Computed values

* trigonal HgBi$_{2}$ [P$\bar{3}$m1, #164], (0001) face, film thickness 10.7 Å: DFT-r2SCAN density of states within about 0.2 eV of the Fermi level 0.894 states/eV per atom
* tetragonal CaIrCoSi$_{2}$ [I$\bar{4}$m2, #119], (100) face, film thickness 5.9 Å: DFT-HSE06 density of states within about 0.2 eV of the Fermi level 0.496 states/eV per atom
* cubic AuSb [Fm$\bar{3}$m, #225], (110) face, film thickness 8.0 Å: DFT (LDA) (remark: doubtful) density of states within about 0.2 eV of the Fermi level 0.519 states/eV per atom
* tetragonal ordered Zr$_{0.8}$Ti$_{0.2}$C [I4/mmm, #139]: EV93 density of states within about 0.2 eV of the Fermi level 0.143 states/eV per atom